## Mg5In6Ga (Immm)
r2SCAN meta-GGA results
density of states at the Fermi level: 0.36 per eV per atom

## PdO2 (R-3m)
r²SCAN+rVV10 results
electron band mass: 1.20 m_0

## Cr5B3 (I4/mcm)
r2SCAN meta-GGA results
imaginary dielectric function ε2 (interband only) at 0.5 eV: 120
imaginary dielectric function ε2 (interband only) at 0.75 eV: 67
imaginary dielectric function ε2 (interband only) at 1 eV: 37
imaginary dielectric function ε2 (interband only) at 1.25 eV: 23
imaginary dielectric function ε2 (interband only) at 1.5 eV: 20
imaginary dielectric function ε2 (interband only) at 2 eV: 19

## SrRuAgP (P4/nmm)
r2SCAN meta-GGA results
imaginary dielectric function ε2 (interband only) at 3 eV: 7.6
imaginary dielectric function ε2 (interband only) at 5 eV: 5.2